Sr5Sn3 [Fmmm], point defect Sb_Sn (8-fold site), 1 in 12 by DFT-HSE06 (remark: doubtful) -> total magnetization of the cell 0.250 Bohr magnetons, maximum local spin moment 0.004 Bohr magnetons
LiF [Fm-3m], neutral F vacancy, 32-atom cell by DFT-PBEsol -> total magnetization of the cell 1 Bohr magnetons, maximum local spin moment 0.018 Bohr magnetons
RbTaSBr4 [C2], neutral Br vacancy (2-fold site), 28-atom cell by DFT (LDA) (remark: doubtful: the moment doesn't fit the electron count, so bands are partly filled on this k-mesh) -> total magnetization of the cell 0.849 Bohr magnetons, maximum local spin moment 0.470 Bohr magnetons
chalcopyrite AgAlS2 [I-42d], point defect Rh_Ag, 1 in 10 by DFT-PBEsol -> total magnetization of the cell 2 Bohr magnetons, maximum local spin moment 1.130 Bohr magnetons
K2UF6 [P-62m], Ca substituting for K, 25% Ca by r2SCAN-L -> total magnetization of the cell 5 Bohr magnetons, maximum local spin moment 2.450 Bohr magnetons
MnPd2O6 [P-31m], neutral point defect Vac_O, 27-atom cell by TASK -> total magnetization of the cell 9 Bohr magnetons, maximum local spin moment 3.253 Bohr magnetons
InGaNAs [Pmc21], point defect Si_N, 1 in 8 by DFT (LDA) (remark: doubtful: the moment doesn't fit the electron count, so bands are partly filled on this k-mesh) -> total magnetization of the cell 0.551 Bohr magnetons, maximum local spin moment 0.147 Bohr magnetons
xenotime-type ScAsO4, neutral point defect H_i, 36-atom cell by WC -> total magnetization of the cell 1 Bohr magnetons, maximum local spin moment 0.334 Bohr magnetons
Mg3Cd5Se8 [Pm], As substituting for Se (site 6 of 6), 1 in 16 by HLE17 -> total magnetization of the cell 0.990 Bohr magnetons, maximum local spin moment 0.370 Bohr magnetons
Mg2Cd4SeTe5 [P3m1], point defect I_Te (site 1 of 5), 1 in 15 by TPSSh (remark: doubtful) -> total magnetization of the cell 0.000 Bohr magnetons, maximum local spin moment 0.000 Bohr magnetons
RbCuO [I4/mmm], point defect Sr_Rb, 1 in 12 by DFT-HSE06 (remark: doubtful) -> total magnetization of the cell 0.250 Bohr magnetons, maximum local spin moment 0.007 Bohr magnetons
Na4AuCoO5 [Cmcm], neutral Au vacancy, 44-atom cell by DSH -> total magnetization of the cell 15 Bohr magnetons, maximum local spin moment 3.232 Bohr magnetons
CuAlSTe [I212121], point defect Co_Al, 1 in 8 by DFT-PBEsol (remark: doubtful: the moment doesn't fit the electron count, so bands are partly filled on this k-mesh) -> total magnetization of the cell 2.583 Bohr magnetons, maximum local spin moment 1.749 Bohr magnetons
orthorhombic CaF2, point defect Gd_Ca, 1 in 8 by TM (remark: doubtful) -> total magnetization of the cell 6.346 Bohr magnetons, maximum local spin moment 6.200 Bohr magnetons
chalcopyrite CuGaSe2, point defect Rh_Cu, 1 in 8 by r2SCAN+rVV10 -> total magnetization of the cell 2 Bohr magnetons, maximum local spin moment 1.158 Bohr magnetons
SnSi5C6 [Pmm2], neutral point defect Vac_C (site 1 of 4), 72-atom cell by DFT (LDA) (remark: doubtful) -> total magnetization of the cell 0.003 Bohr magnetons